Computed values

When polar orthorhombic ZrO$_{2}$ whose cation sites are 6.25% La and 6.25% Ga, with 3.12% of the O sites vacant to compensate (0 GPa, Zr$_{28}$La$_{2}$Ga$_{2}$O$_{62}$ quasirandom supercell, single configuration) is calculated with HSE06 on r²SCAN+rVV10 geometries (remark: not checked against measurements; the polar phase is strongly distorted), the computed band gap (counting any defect levels) is 5.10 eV.
We ran DFT (PBEsol) on Yb-doped layered hexagonal AlN (4.17% of cation sites, layers held flat) (0 GPa, Al$_{46}$Yb$_{2}$N$_{48}$ quasirandom supercell, single configuration) (remark: the same calculation in HSE06 missed its lab check; 4f levels left out) and found that its computed band gap (counting any defect levels) is 3.09 eV.
When cerium-doped ZrO$_{2}$, antipolar orthorhombic phase (Pbca), dopant concentration 37.5% of cation sites (0 GPa, Zr$_{20}$Ce$_{12}$O$_{64}$ quasirandom supercell, single configuration) is calculated with HSE06 on r²SCAN+rVV10 geometries (remark: not checked against measurements; the antipolar phase is strongly distorted), the computed band gap (counting any defect levels) is 3.69 eV.
When a 3-layer stack of GaSe in AbbA BccB CbbC stacking (sites lettered from the bottom, anions in capitals) is calculated with rev-vdW-DF2 (remark: not checked against measurements), the computed band gap is 1.15 eV.